Calculated properties

Q: What does rSCAN give for In5GaN6 (No. 146)?
A: The calculated smallest direct gap is 0.302 eV.

Q: What does HSE06@PBE give for SiCl3 (No. 12) (sheared by +4.5% between the [010] and [100] axes)?
A: The calculated smallest direct gap is 6.199 eV.

Q: What does GGA-PBEsol give for Al5InSb6 (P31m)?
A: The calculated smallest direct gap is 0.832 eV.

Q: What does GW (G0W0 from PBEsol) give for aluminium niobate (No. 65) ((001) biaxial strain, ε_∥ = +2%, ε_⊥ = 0)?
A: The calculated smallest direct gap is 2.940 eV.

Q: What does GGA-PBE give for ordered Sc0.4In0.4Al0.2N (No. 107) (+2.4% [001] uniaxial strain)?
A: The calculated smallest direct gap is 0.595 eV.

Q: What does revPBE+D3(BJ) give for CdI2-type tin(IV) selenide (under biaxial strain of +2.4% in the (0001) plane) (remark: doubtful: the gap is so narrow that the bands may be crossed or inverted)?
A: The calculated smallest direct gap is 0.262 eV.
When unstrained SnSe2 (CdI2 type (C6), P-3m1) is measured, the smallest direct gap is 1.62 eV (direct transition, optical absorption).

Q: What does GGA-PBEsol give for YSc3Ga3N7 (No. 160)?
A: The calculated smallest direct gap is 1.247 eV.

Q: What does WC give for Pb3ZnSe4 (No. 156)?
A: The calculated smallest direct gap is 1.245 eV.